{"compound": "Rb4La3PuO8", "space_group": "R-3m", "method": "DFT (r2SCAN)", "m*_DOS (electrons) [m0]": 1.0, "conduction band effective density of states Nc at 300 K [cm⁻³]": 2.5e+19, "spacing of the two lowest conduction bands in the spin channel of the CBM [eV]": 0.00, "spin splitting between the conduction band edges [eV]": 0.06, "mh* (DOS) [m0]": 9.1, "effective density of states for holes at T = 300 K [cm⁻³]": 6.9e+20}